{"formula": "SrIrIn₄", "sg": "Cmcm", "xc": "r²SCAN", "n(Ir 5d) per atom summed over filled states": 8.2, "occupied Ir 5d band center relative to the Fermi level [eV]": -2.27, "n(In 5s) per atom summed over filled states": 1.2, "occupied In 5s band center relative to the Fermi level [eV]": -5.40, "n(In 5p) per atom summed over filled states": 2.1, "occupied In 5p band center relative to the Fermi level [eV]": -2.86}
{"formula": "C₄H₆CuN₈", "sg": "P2₁/c", "xc": "r²SCAN+rVV10", "n(H 1s) per atom summed over filled states": 0.4, "mean energy of the filled hydrogen 1s states measured from the valence band edge [eV]": -7.00}
{"formula": "HfZrBiP", "sg": "P-3m1", "xc": "r²SCAN", "n(Hf 5d) per atom summed over filled states": 3.2, "occupied Hf 5d band center relative to the Fermi level [eV]": -2.83, "n(Zr 4d) per atom summed over filled states": 3.2, "occupied Zr 4d band center relative to the Fermi level [eV]": -2.58, "n(Bi 6s) per atom summed over filled states": 1.6, "occupied Bi 6s band center relative to the Fermi level [eV]": -11.19}
{"formula": "C₂H₂Cl₂N₂PbS₂", "sg": "P2₁2₁2₁", "xc": "r²SCAN+rVV10", "n(Pb 6s) per atom summed over filled states": 2.0, "mean energy of the filled lead 6s states measured from the valence band edge [eV]": -6.18, "n(Pb 6p) per atom summed over filled states": 1.1, "mean energy of the filled lead 6p states measured from the valence band edge [eV]": -2.83, "n(C 2p) per atom summed over filled states": 2.4, "mean energy of the filled carbon 2p states measured from the valence band edge [eV]": -5.64}
{"formula": "C₁₃H₁₅N₃O₂", "sg": "P2₁/m", "xc": "r²SCAN+rVV10", "n(C 2p) per atom summed over filled states": 2.7, "mean energy of the filled carbon 2p states measured from the valence band edge [eV]": -5.49, "n(H 1s) per atom summed over filled states": 0.7, "mean energy of the filled hydrogen 1s states measured from the valence band edge [eV]": -5.72, "n(O 2p) per atom summed over filled states": 4.6, "mean energy of the filled oxygen 2p states measured from the valence band edge [eV]": -4.10}
{"formula": "Y2Ni7Al12", "sg": "P-6", "xc": "r²SCAN", "n(Y 4d) per atom summed over filled states": 2.2, "occupied Y 4d band center relative to the Fermi level [eV]": -2.46, "n(Ni 3d) per atom summed over filled states": 8.9, "occupied Ni 3d band center relative to the Fermi level [eV]": -2.29, "n(Al 3p) per atom summed over filled states": 2.3, "occupied Al 3p band center relative to the Fermi level [eV]": -3.79}
{"formula": "Pu₃Br₃Cl₄", "sg": "I4̄3d", "xc": "r²SCAN+U", "n(Pu 6d) per atom summed over filled states": 1.2, "n(Pu 5f) per atom summed over filled states": 5.7, "occupied Pu 5f band center relative to the Fermi level [eV]": -1.03, "n(Br 4p) per atom summed over filled states": 5.3, "occupied Br 4p band center relative to the Fermi level [eV]": -4.72, "n(Cl 3p) per atom summed over filled states": 5.3}
{"formula": "SrAgTe₂Se₄", "sg": "I4̄2m", "xc": "r²SCAN+rVV10", "n(Ag 4d) per atom summed over filled states": 9.8, "occupied Ag 4d band center relative to the Fermi level [eV]": -3.68, "n(Te 5s) per atom summed over filled states": 1.9, "occupied Te 5s band center relative to the Fermi level [eV]": -11.51, "n(Te 5p) per atom summed over filled states": 3.7, "occupied Te 5p band center relative to the Fermi level [eV]": -3.62}
{"formula": "ZrNi₂Sn₂", "sg": "P4/nmm", "xc": "r²SCAN", "n(Zr 4d) per atom summed over filled states": 3.0, "occupied Zr 4d band center relative to the Fermi level [eV]": -2.06, "n(Ni 3d) per atom summed over filled states": 9.0, "occupied Ni 3d band center relative to the Fermi level [eV]": -2.05, "n(Sn 5s) per atom summed over filled states": 1.4, "occupied Sn 5s band center relative to the Fermi level [eV]": -8.33}
{"formula": "MoNiGa", "sg": "Imma", "xc": "r²SCAN", "n(Mo 4d) per atom summed over filled states": 5.3, "occupied Mo 4d band center relative to the Fermi level [eV]": -2.40, "n(Ni 3d) per atom summed over filled states": 8.8, "occupied Ni 3d band center relative to the Fermi level [eV]": -2.25, "n(Ga 4s) per atom summed over filled states": 1.0, "occupied Ga 4s band center relative to the Fermi level [eV]": -8.05}
{"formula": "Cs₂CeIn₂As₄", "sg": "C2/m", "xc": "r²SCAN+rVV10", "n(Cs 5p) per atom summed over filled states": 5.9, "mean energy of the filled cesium 5p states measured from the valence band edge [eV]": -8.92, "n(Ce 5d) per atom summed over filled states": 2.2, "n(Ce 4f) per atom summed over filled states": 1.1, "mean energy of the filled cerium 4f states measured from the valence band edge [eV]": -0.49, "n(In 5s) per atom summed over filled states": 1.0}
{"formula": "C4H5O3F3", "sg": "C2", "xc": "r²SCAN+rVV10", "n(F 2p) per atom summed over filled states": 5.3, "mean energy of the filled fluorine 2p states measured from the valence band edge [eV]": -5.01}
{"formula": "C₈H₁₂Cl₄N₄Sn", "sg": "P2₁/c", "xc": "r²SCAN+rVV10", "n(N 2p) per atom summed over filled states": 3.6, "mean energy of the filled nitrogen 2p states measured from the valence band edge [eV]": -5.80, "n(H 1s) per atom summed over filled states": 0.6, "mean energy of the filled hydrogen 1s states measured from the valence band edge [eV]": -5.90, "n(Cl 3p) per atom summed over filled states": 5.3, "mean energy of the filled chlorine 3p states measured from the valence band edge [eV]": -2.53}
{"formula": "Hf₂Fe₃Si", "sg": "P6₃/mmc", "xc": "r²SCAN", "n(Hf 5d) per atom summed over filled states": 3.2, "occupied Hf 5d band center relative to the Fermi level [eV]": -2.53, "n(Fe 3d) per atom summed over filled states": 6.8, "occupied Fe 3d band center relative to the Fermi level [eV]": -2.45, "n(Si 3p) per atom summed over filled states": 3.2, "occupied Si 3p band center relative to the Fermi level [eV]": -3.99}
{"formula": "ScHBr₂", "sg": "P6₃/mmc", "xc": "r²SCAN+rVV10", "n(Sc 3d) per atom summed over filled states": 1.7, "n(H 1s) per atom summed over filled states": 1.2, "mean energy of the filled hydrogen 1s states measured from the valence band edge [eV]": -3.17, "n(Br 4p) per atom summed over filled states": 5.3, "mean energy of the filled bromine 4p states measured from the valence band edge [eV]": -2.62}
{"formula": "Sc₆P₂O", "sg": "P2₁/c", "xc": "r²SCAN", "n(Sc 3d) per atom summed over filled states": 1.9, "occupied Sc 3d band center relative to the Fermi level [eV]": -1.68, "n(P 3p) per atom summed over filled states": 4.0, "occupied P 3p band center relative to the Fermi level [eV]": -3.80, "n(O 2p) per atom summed over filled states": 5.0, "occupied O 2p band center relative to the Fermi level [eV]": -6.38}